Computed values

[r2SCAN meta-GGA] CuAu-ordered Ga2SbAs in P-4m2, 1 + 1 superlattice: bulk modulus K = 62 GPa
[rSCAN] Hf3Ta3Ti2 in Pmma, 2 + 2 superlattice: DOS near EF (about ±0.4 eV) = 1.606 states/eV per atom
[PET-OMat-S (machine-learned potential)] orthorhombic TiNbSiGe in Pmm2 (remark: doubtful: it relaxed to a cell whose proportions differ from the given one's by over 8%): cell volume per atom = 16.2 Å3/atom
[DFT-LDA] TaS2, freestanding sheet, parallel bilayer, S-on-S stacking: DOS near EF (about ±0.2 eV) = 0.494 states/eV per atom
[PW91] Hf2SnSiO8 in P-1, 1 + 1 superlattice: effective mass of electrons = 0.46 m₀
[DFT (PBE)] rhombohedral CdHgSSe in R3m: cell volume per atom = 28.3 Å3/atom
[PBE+D3(BJ)] hexagonal NbMoSe2S2 in P-6m2, 4/4 SL: cell volume per atom = 19.2 Å3/atom
[r2SCAN meta-GGA] Tl2O, freestanding sheet: unit-cell parameter a = 3.523 angstrom, avg. NN distance rNN = 2.540 angstrom, thickness excluding van der Waals radii = 3.042 angstrom
[DFT (PBEsol)] rhombohedral In2AlGaO6 in R3: hole effective mass (harmonic mean over directions) = 1.688 m₀
[MACE-MPA-0 (machine-learned potential)] trigonal InAlNSb in P3m1: enthalpy of formation = -0.07 eV atom⁻¹
[DFT (PBEsol)] rhombohedral ZnCdC2O6 in R32, 2/2 SL: effective mass of electrons = 0.71 m₀
[LDA+SOC] GaS, freestanding sheet: E_vac − E_VBM = 6.47 eV
[r2SCAN meta-GGA] tetragonal NaBiTe2 in I41/amd: enthalpy of formation = -0.60 eV atom⁻¹
[HSE06@PBE] GeBi2Te4, freestanding sheet, bilayer, parallel stacking, Te above subsurface Te: calculated minimum direct band gap = 0.960 eV
[r²SCAN+rVV10] tetragonal ZnSnO2 in P4/nmm, 2/2 SL: hole effective mass (harmonic mean over directions) = 0.628 m₀
[MACE-MPA-0 (machine-learned potential)] KCuCdS2 in I-4m2: cell volume per atom = 23.4 Å3/atom